Ga₂Al₂SbAs₃ [P4̄m2] by DFT (PBEsol) => density 4.603 g/cm³, mean distance to the nearest neighbour 2.493 Å, lattice constant a 4.100 Å, lattice constant c 11.59 Å, mean distance from the Sb site to its 4 nearest neighbours 2.618 Å
marcasite-type RuP₂, +3% biaxial strain in the (100) plane, other dimensions held by CHGNet 0.3.0 (machine-learned potential) => lowest optical phonon at the zone centre (negative if imaginary) -98.36 cm⁻¹
MgZnO₂ [Cm], -3% uniaxial strain along [100], other dimensions held by rigid-ion Morse (force field) => energy relative to the unstrained cell 5.533 meV/atom, uniaxial stress, positive in tension -5.032 GPa
w-AlN, +2% biaxial strain in the (0001) plane by DFT (r2SCAN) => lattice constant a 3.169 Å, lattice constant c 4.921 Å, density 3.181 g/cm³, mean distance to the nearest neighbour 1.905 Å, shortest distance from N to its first shell of neighbours 1.905 Å, longest distance from N to its first shell of neighbours 1.912 Å [lab value: unstrained AlN (2H, P63mc): density 3.26 g/cm³; unstrained AlN (wurtzite, P63mc): a = 3.112 Å]